{"compound": "chalcopyrite CuAlTe2", "system": "Pt_Cu, 1-in-8 replacement", "method": "DFT (r2SCAN)", "lattice constant a [Å]": 6.027, "lattice constant c [Å]": 12.10, "mean distance from the doped site to its 4 nearest neighbours [Å]": 2.623, "change in volume per atom [%]": 0.268}
{"compound": "tetragonal Hf8Sn", "space_group": "I4/mmm, No. 139", "method": "DFT (r2SCAN)", "lattice constant a [Å]": 9.587, "lattice constant c [Å]": 4.331, "density [g/cm³]": 12.90, "mean distance to the nearest neighbour [Å]": 3.108, "shortest distance between two atoms [Å]": 3.093}